Task: estimate the rev-vdW-DF2//r2SCAN+rVV10 result for isopropoxodimethylaluminium adsorbed on a full inhibitor layer of bis(dimethylamino)dimethylsilane (bound by SiMe2(NMe2)2 → SiC4H12N* + C2H6N*; 1.3 per nm²) on W (110), bare (1.48 nm² supercell) (remark: not checked against measurements).
Answer: E_ads of the molecule (negative = bound) -0.51 eV

Q: What does optB88-vdW//r2SCAN+rVV10 give for diethyl disulfide adsorbed on bare Ru(0001) (1.01 nm² cell) (remark: not checked against measurements)?
A: The E_ads of the molecule (negative = bound) is -0.76 eV.

Task: estimate the optB88-vdW//r2SCAN+rVV10 result for aniline adsorbed on m-ZrO2(-111) hydroxylated with 4.5 bridging OH nm⁻² (1.33 nm² supercell) (remark: not checked against measurements; includes a rearrangement of the surface).
Answer: E_ads of the molecule (negative = bound) -1.65 eV

Q: What does optB88-vdW//r2SCAN+rVV10 give for MoO2Cl2 adsorbed on a full inhibitor layer of dichlorodimethylsilane (bound by SiMe2Cl2 + H* → SiC2H6Cl* + HCl; 2.6 per nm²), less one molecule per cell, on a-Si3N4 with 4.3 NH2/nm² and 4.3 NH/nm² (1.16 nm² supercell) (remark: not checked against measurements; one patch of a glass that a learned potential made; the slab has a lower form)?
A: The E_ads of the molecule (negative = bound) is -1.26 eV.

Task: estimate the rev-vdW-DF2//r2SCAN+rVV10 result for bis(ethylcyclopentadienyl)ruthenium adsorbed on a full inhibitor layer of (dimethylamino)dimethyl(octyl)silane (bound by SiMe2(nOct)(NMe2) + H* → SiC10H23* + C2H7N; 0.7 per nm²) on methylated amorphous SiO2 as a model for SiOCH, with 2.8 Si–CH3 nm⁻² and 1.4 OH nm⁻² (1.45 nm² supercell) (remark: not checked against measurements; one patch of a glass that a learned potential made; the slab may have a lower form).
Answer: E_ads of the molecule (negative = bound) -0.62 eV

Q: What does r2SCAN+rVV10 give for pyridine adsorbed on Mo (110), bare (1.12 nm² supercell)?
A: The E_ads of the molecule (negative = bound) is -3.17 eV.

Q: What does HSE06-D3(BJ)//r2SCAN+rVV10 give for MoO2Cl2 adsorbed on a full inhibitor layer of butyl(dimethylamino)dimethylsilane (bound by SiMe2(nBu)(NMe2) + H* → SiC6H15* + C2H7N; 2.7 per nm²), less one molecule per cell, on amorphous Al2O3 surface bearing 7.2 OH groups per nm² (1.11 nm² supercell) (remark: not checked against measurements; includes a rearrangement of the surface; one patch of a glass that a learned potential made; the reference layer relaxed to a lower form; the slab has a lower form)?
A: The E_ads of the molecule (negative = bound) is -1.15 eV.

Task: estimate the HSE06-D3(BJ)//r2SCAN+rVV10 result for H2 adsorbed on amorphous Ta2O5 with 4.7 OH nm⁻² after the reaction O-H* + MoF6 → O-MoF5* + HF (1.27 nm² supercell) (remark: not checked against measurements; one patch of a glass that a learned potential made; the precursor's own reaction is doubtful; the slab has a lower form).
Answer: E_ads of the molecule (negative = bound) -0.11 eV

Q: What does optB88-vdW//r2SCAN+rVV10 give for trimethoxy(propyl)silane adsorbed on amorphous TiO2 with 4.1 OH per nm² (1.46 nm² cell) (remark: not checked against measurements; one patch of a glass that a learned potential made)?
A: The E_ads of the molecule (negative = bound) is -1.49 eV.

Q: What does RPBE//r2SCAN+rVV10 give for (dimethylamino)trimethylsilane adsorbed on TiN(111), with a full layer of NH in the places of the next N (0.93 nm² cell) (remark: not checked against measurements)?
A: The E_ads of the molecule (negative = bound) is 0.38 eV.

Task: estimate the RPBE//r2SCAN+rVV10 result for RuO4 adsorbed on Cu (111), bare (0.88 nm² supercell) (remark: not checked against measurements).
Answer: E_ads of the molecule (negative = bound) -0.97 eV

Task: estimate the HSE06-D3(BJ)//r2SCAN+rVV10 result for H2O adsorbed on a full inhibitor layer of acetylacetone (enol) (bound by Hacac + OH* → C5H7O2* + H2O; 4.1 per nm²) on amorphous MoO3 surface bearing 4.1 OH groups per square nanometer, a model of the native oxide on Mo metal (1.46 nm² supercell) (remark: r2SCAN+rVV10 missed its lab check on layers' densities and losses; includes a rearrangement of the surface; one patch of a glass that a learned potential made; the inhibitor has turned some surface atoms into loose molecules, and may etch).
Answer: E_ads of the molecule (negative = bound) -0.98 eV

Task: estimate the ωB97M-V//r2SCAN+rVV10 result for tricarbonyl(trimethylenemethane)ruthenium adsorbed on a full inhibitor layer of butylphosphonic acid (bound by BuPO3H2 + OH* → PC4H10O3* + H2O; 3.3 per nm²), less one molecule per cell, on amorphous HfO2 with 6.7 OH per nm² (1.19 nm² cell) (remark: not checked against measurements; one patch of a glass that a learned potential made).
Answer: E_ads of the molecule (negative = bound) -0.77 eV